amorphous In-Ga-Zn oxide (In:Ga:Zn = 1:2:1), Ga atom (neighbours O at 1.87, 1.88, 1.90 and 2.02 Å; nearest metal Zn at 2.83 Å; 1.85 Å from the defect) at an O vacancy holding one H (charge 0; as H on metal; the missing O was bonded to 1 In and 2 Ga; nearest metals In at 1.7 Å, Ga at 1.8 Å, In at 2.7 Å, Ga at 2.8 Å and Ga at 3.3 Å) / HSE06 on r2SCAN geometries (remark: a learned potential made the glass; it may ionize in a larger cell; this form is never the stable one in HSE06) / N_s↑ − N_s↓ in the atom's PAW sphere: 0.046 electrons / p-projected spin density integrated over the atomic PAW sphere: 0.043 electrons / atomic d spin population ρ_d within the PAW radius: 0.013 electrons
a-InGaZnO4 (low density, 5.24 g/cc), Ga atom (neighbours O at 1.80, 1.82, 1.91 and 1.92 Å; nearest metal In at 3.10 Å; 4.67 Å from the defect) at an O vacancy (charge +1; the missing O was bonded to 1 In, 1 Ga and 2 Zn; nearest metals In at 1.9 Å, Zn at 2.3 Å, Zn at 2.4 Å, Ga at 2.7 Å and Zn at 3.6 Å) / r²SCAN (remark: a learned potential made the glass; this form is never the stable one in HSE06) / N_s↑ − N_s↓ in the atom's PAW sphere: 0.005 electrons / p-projected spin density integrated over the atomic PAW sphere: 0.003 electrons / atomic d spin population ρ_d within the PAW radius: 0.001 electrons
amorphous oxide with a metal composition of In:Ga:Zn = 3:1:2, In atom (neighbours O at 2.05, 2.11, 2.17, 2.21 and 2.25 Å; nearest metal Zn at 3.09 Å; 4.68 Å from the defect) at an O vacancy (charge +1; the missing O was bonded to 2 In, 1 Ga and 1 Zn; nearest metals In at 1.7 Å, In at 1.9 Å, Ga at 2.2 Å, Zn at 3.0 Å and Ga at 3.4 Å) / LAK on r2SCAN geometries (remark: a learned potential made the glass; it may ionize in a larger cell; this form is never the stable one in HSE06) / N_s↑ − N_s↓ in the atom's PAW sphere: 0.002 electrons / p-projected spin density integrated over the atomic PAW sphere: 0.000 electrons / atomic d spin population ρ_d within the PAW radius: 0.000 electrons
amorphous In-Ga-O with In:Ga = 3:1, In atom (neighbours O at 2.01, 2.05, 2.10 and 2.18 Å; nearest metal In at 3.25 Å; 2.27 Å from the defect) at an O vacancy (charge +1; the missing O was bonded to 4 In; nearest metals In at 2.2 Å, In at 2.3 Å, In at 2.3 Å, In at 2.4 Å and In at 3.6 Å) / r²SCAN (remark: a learned potential made the glass; it may ionize in a larger cell; this form is never the stable one in HSE06) / N_s↑ − N_s↓ in the atom's PAW sphere: 0.015 electrons / p-projected spin density integrated over the atomic PAW sphere: 0.012 electrons / atomic d spin population ρ_d within the PAW radius: 0.007 electrons
amorphous Ga-Zn oxide (Ga:Zn = 1:2), O atom (neighbours Ga at 1.86 Å (which has 4 O), Zn at 1.99 Å (3 O), Zn at 2.00 Å (4 O), Zn at 2.03 Å (3 O); 2.91 Å from the defect) at an O vacancy (charge +1; the missing O was bonded to 4 Zn; nearest metals Zn at 1.8 Å, Zn at 2.2 Å, Zn at 2.2 Å, Zn at 2.5 Å and Zn at 3.3 Å) / LAK on r2SCAN geometries (remark: a learned potential made the glass; it may ionize in a larger cell; this form is never the stable one in HSE06) / N_s↑ − N_s↓ in the atom's PAW sphere: 0.014 electrons / p-projected spin density integrated over the atomic PAW sphere: 0.040 electrons
amorphous Ga-Zn-O with Ga:Zn = 1:5, O atom (neighbours Zn at 1.95 Å (which has 4 O), Zn at 2.00 Å (4 O), Zn at 2.02 Å (4 O), Zn at 2.11 Å (3 O); 2.23 Å from the defect) at an O vacancy (charge +1; the missing O was bonded to 4 Zn; nearest metals Zn at 1.8 Å, Zn at 2.1 Å, Zn at 2.3 Å, Zn at 2.5 Å and Zn at 3.4 Å) / r²SCAN (remark: a learned potential made the glass; this form is never the stable one in HSE06) / N_s↑ − N_s↓ in the atom's PAW sphere: 0.007 electrons / p-projected spin density integrated over the atomic PAW sphere: 0.038 electrons
amorphous In-Ga-Zn oxide (In:Ga:Zn = 2:3:1), Ga atom (neighbours O at 1.82, 1.83, 1.88 and 1.91 Å; H at 2.19 Å; nearest metal Ga at 3.06 Å; 2.19 Å from the defect) at interstitial H (charge 0; as H on metal; nearest metals Zn at 1.8 Å, Ga at 2.2 Å, In at 2.5 Å, Ga at 3.2 Å and Ga at 3.4 Å) / LAK on r2SCAN geometries (remark: a learned potential made the glass; the structure isn't a minimum in HSE06; this form is never the stable one in HSE06) / N_s↑ − N_s↓ in the atom's PAW sphere: -0.004 electrons / p-projected spin density integrated over the atomic PAW sphere: -0.002 electrons / atomic d spin population ρ_d within the PAW radius: 0.007 electrons
amorphous Ga-Zn-O with Ga:Zn = 2:1, Ga atom (neighbours O at 1.81, 1.87, 1.99 and 2.02 Å; nearest metal Ga at 3.05 Å; 1.84 Å from the defect) at an O vacancy (charge +1; the missing O was bonded to 3 Ga; nearest metals Ga at 1.8 Å, Ga at 1.8 Å, Ga at 2.6 Å, Ga at 3.5 Å and Ga at 3.5 Å) / r²SCAN (remark: a learned potential made the glass; this form is never the stable one in HSE06) / N_s↑ − N_s↓ in the atom's PAW sphere: 0.013 electrons / p-projected spin density integrated over the atomic PAW sphere: 0.019 electrons / atomic d spin population ρ_d within the PAW radius: 0.006 electrons
amorphous In-Ga-Zn oxide (In:Ga:Zn = 2:1:2), O atom (neighbours Zn at 2.02 Å (which has 3 O), Zn at 2.09 Å (4 O), In at 2.15 Å (5 O), In at 2.18 Å (6 O); 2.74 Å from the defect) at an O vacancy (charge +1; the missing O was bonded to 1 In and 3 Zn; nearest metals Zn at 1.6 Å, Zn at 1.9 Å, In at 2.5 Å, Zn at 3.2 Å and Zn at 3.5 Å) / r²SCAN (remark: a learned potential made the glass; this form is never the stable one in HSE06) / N_s↑ − N_s↓ in the atom's PAW sphere: 0.004 electrons / p-projected spin density integrated over the atomic PAW sphere: 0.025 electrons
amorphous oxide with a metal composition of In:Ga:Zn = 1:3:2, In atom (neighbours O at 2.04, 2.11, 2.11, 2.18 and 2.20 Å; nearest metal Zn at 2.97 Å; 4.32 Å from the defect) at an O vacancy (charge +1; the missing O was bonded to 1 In, 1 Ga and 2 Zn; nearest metals Ga at 1.6 Å, Zn at 1.9 Å, Zn at 2.3 Å, In at 2.7 Å and Ga at 3.5 Å) / r²SCAN (remark: a learned potential made the glass; this form is never the stable one in HSE06) / N_s↑ − N_s↓ in the atom's PAW sphere: 0.002 electrons / p-projected spin density integrated over the atomic PAW sphere: 0.002 electrons / atomic d spin population ρ_d within the PAW radius: 0.001 electrons
amorphous In-Ga-O with In:Ga = 1:2, Ga atom (neighbours O at 1.85, 1.86 and 1.89 Å; nearest metal Ga at 2.99 Å; 1.91 Å from the defect) with the most spin in its sphere at an O vacancy (charge +1; the missing O was bonded to 3 Ga; nearest metals Ga at 1.9 Å, Ga at 2.0 Å, Ga at 2.5 Å, In at 3.2 Å and Ga at 3.3 Å) / LAK on r2SCAN geometries (remark: a learned potential made the glass; it may ionize in a larger cell; this form is never the stable one in HSE06) / N_s↑ − N_s↓ in the atom's PAW sphere: 0.144 electrons / p-projected spin density integrated over the atomic PAW sphere: 0.107 electrons / atomic d spin population ρ_d within the PAW radius: 0.000 electrons
amorphous oxide with a metal composition of In:Ga:Zn = 1:1:2, Zn atom (neighbours O at 1.94, 1.99, 2.07 and 2.08 Å; H at 1.86 Å; nearest metal Zn at 2.90 Å; 1.86 Å from the defect) at an O vacancy holding two H (charge +1; as two H on metals; the missing O was bonded to 1 Ga and 2 Zn; nearest metals Ga at 1.9 Å, Zn at 2.0 Å, Zn at 2.2 Å, Zn at 3.2 Å and Ga at 3.3 Å) / r²SCAN (remark: a learned potential made the glass; the structure isn't a minimum in HSE06; this form is never the stable one in HSE06) / N_s↑ − N_s↓ in the atom's PAW sphere: -0.007 electrons / p-projected spin density integrated over the atomic PAW sphere: 0.000 electrons / atomic d spin population ρ_d within the PAW radius: 0.051 electrons
amorphous In-Ga oxide (In:Ga = 1:1), O atom (neighbours In at 2.04 Å (which has 3 O), In at 2.07 Å (5 O), In at 2.10 Å (6 O); 2.98 Å from the defect) at an O vacancy holding one H (charge 0; as H on metal; the missing O was bonded to 1 In and 2 Ga; nearest metals In at 1.6 Å, Ga at 2.0 Å, Ga at 2.7 Å, Ga at 3.5 Å and In at 3.7 Å) / r²SCAN (remark: a learned potential made the glass; this form is never the stable one in HSE06) / N_s↑ − N_s↓ in the atom's PAW sphere: 0.004 electrons / p-projected spin density integrated over the atomic PAW sphere: 0.063 electrons
amorphous In-Zn oxide (In:Zn = 1:2), In atom (neighbours O at 2.14, 2.16, 2.17, 2.18, 2.22 and 2.28 Å; nearest metal Zn at 3.12 Å; 5.46 Å from the defect) at an O vacancy holding one H (charge 0; as H on metal; the missing O was bonded to 1 In and 3 Zn; nearest metals Zn at 2.0 Å, Zn at 2.2 Å, Zn at 2.3 Å, In at 2.4 Å and Zn at 2.7 Å) / LAK on r2SCAN geometries (remark: a learned potential made the glass; it may ionize in a larger cell; this form is never the stable one in HSE06) / N_s↑ − N_s↓ in the atom's PAW sphere: 0.001 electrons / p-projected spin density integrated over the atomic PAW sphere: 0.000 electrons / atomic d spin population ρ_d within the PAW radius: 0.000 electrons
amorphous In-Ga-O with In:Ga = 2:1, O atom (neighbours Ga at 2.01 Å (which has 4 O), In at 2.08 Å (5 O), In at 2.22 Å (6 O), In at 2.31 Å (6 O); 3.12 Å from the defect) at an O vacancy (charge +1; the missing O was bonded to 2 In and 1 Ga; nearest metals Ga at 1.9 Å, In at 2.0 Å, In at 2.7 Å, In at 3.3 Å and In at 3.5 Å) / LAK on r2SCAN geometries (remark: a learned potential made the glass; it may ionize in a larger cell; this form is never the stable one in HSE06) / N_s↑ − N_s↓ in the atom's PAW sphere: 0.005 electrons / p-projected spin density integrated over the atomic PAW sphere: 0.050 electrons
amorphous In-Ga-Zn oxide (In:Ga:Zn = 1:3:6), Ga atom (neighbours O at 1.82, 1.83, 1.84 and 1.86 Å; nearest metal Zn at 2.91 Å; 2.6 Å from the defect) at interstitial H (charge 0; as H on metal; nearest metals Zn at 1.7 Å, In at 2.3 Å, Zn at 2.5 Å, Ga at 2.6 Å and Ga at 3.2 Å) / LAK on r2SCAN geometries (remark: a learned potential made the glass; the structure isn't a minimum in HSE06; this form is never the stable one in HSE06) / N_s↑ − N_s↓ in the atom's PAW sphere: -0.001 electrons / p-projected spin density integrated over the atomic PAW sphere: -0.002 electrons / atomic d spin population ρ_d within the PAW radius: 0.000 electrons
amorphous oxide with a metal composition of In:Ga:Zn = 4:2:3, O atom (neighbours In at 2.07 Å (which has 4 O), In at 2.08 Å (5 O), In at 2.10 Å (6 O); 3.32 Å from the defect) at an O vacancy (charge +1; the missing O was bonded to 3 In; nearest metals In at 2.1 Å, In at 2.1 Å, In at 2.5 Å, Zn at 2.9 Å and In at 3.3 Å) / LAK on r2SCAN geometries (remark: a learned potential made the glass; it may ionize in a larger cell; this form is never the stable one in HSE06) / N_s↑ − N_s↓ in the atom's PAW sphere: 0.007 electrons / p-projected spin density integrated over the atomic PAW sphere: 0.053 electrons
amorphous Ga-Zn oxide (Ga:Zn = 1:1), Ga atom (neighbours O at 1.84, 1.84, 1.85 and 1.91 Å; nearest metal Ga at 3.12 Å; 4.7 Å from the defect) at an O vacancy (charge +1; the missing O was bonded to 2 Ga and 1 Zn; nearest metals Ga at 1.6 Å, Zn at 2.6 Å, Ga at 2.7 Å, Ga at 3.1 Å and Zn at 3.2 Å) / r²SCAN (remark: a learned potential made the glass; this form is never the stable one in HSE06) / N_s↑ − N_s↓ in the atom's PAW sphere: 0.002 electrons / p-projected spin density integrated over the atomic PAW sphere: 0.001 electrons / atomic d spin population ρ_d within the PAW radius: 0.001 electrons
amorphous oxide with a metal composition of In:Ga:Zn = 1:4:1, O atom (neighbours Ga at 1.87 Å (which has 4 O), Ga at 1.90 Å (3 O), In at 2.17 Å (6 O); 3.35 Å from the defect) at an O vacancy holding one H (charge 0; as H on metal; the missing O was bonded to 2 Ga and 1 Zn; nearest metals Ga at 1.7 Å, Ga at 2.0 Å, Zn at 2.2 Å, Ga at 3.3 Å and Ga at 3.3 Å) / LAK on r2SCAN geometries (remark: a learned potential made the glass; it may ionize in a larger cell; this form is never the stable one in HSE06) / N_s↑ − N_s↓ in the atom's PAW sphere: 0.011 electrons / p-projected spin density integrated over the atomic PAW sphere: 0.067 electrons
amorphous In-Zn-O with In:Zn = 1:1, H atom (neighbours Zn at 1.66 Å (which has 4 O), In at 2.22 Å (5 O); nearest O at 2.16 and 2.45 Å) with the most spin in its sphere at interstitial H (charge 0; as H on metal; nearest metals Zn at 1.7 Å, In at 2.2 Å, Zn at 2.3 Å, In at 2.6 Å and Zn at 2.9 Å) / HSE06 on r2SCAN geometries (remark: a learned potential made the glass; the structure isn't a minimum in HSE06; this form is never the stable one in HSE06) / N_s↑ − N_s↓ in the atom's PAW sphere: 0.202 electrons
amorphous oxide with a metal composition of In:Ga:Zn = 2:1:3, Zn atom (neighbours O at 1.93, 1.95, 1.98 and 2.36 Å; H at 1.78 Å; nearest metal Zn at 2.69 Å; 1.78 Å from the defect) at interstitial H (charge 0; as H on metal; nearest metals Zn at 1.7 Å, Zn at 1.8 Å, Zn at 2.1 Å, Zn at 3.5 Å and Ga at 3.5 Å) / HSE06 on r2SCAN geometries (remark: a learned potential made the glass; the structure isn't a minimum in HSE06; this form is never the stable one in HSE06) / N_s↑ − N_s↓ in the atom's PAW sphere: -0.012 electrons / p-projected spin density integrated over the atomic PAW sphere: -0.006 electrons / atomic d spin population ρ_d within the PAW radius: 0.051 electrons
amorphous Ga2O3, Ga atom (neighbours O at 1.86, 1.90 and 1.92 Å; H at 1.58 Å; nearest metal Ga at 3.02 Å; 1.58 Å from the defect) at an O vacancy holding one H (charge 0; as H on metal; the missing O was bonded to 3 Ga; nearest metals Ga at 1.9 Å, Ga at 2.0 Å, Ga at 2.4 Å, Ga at 3.4 Å and Ga at 3.6 Å) / LAK on r2SCAN geometries (remark: a learned potential made the glass; it may ionize in a larger cell; this form is never the stable one in HSE06) / N_s↑ − N_s↓ in the atom's PAW sphere: 0.063 electrons / p-projected spin density integrated over the atomic PAW sphere: 0.036 electrons / atomic d spin population ρ_d within the PAW radius: -0.002 electrons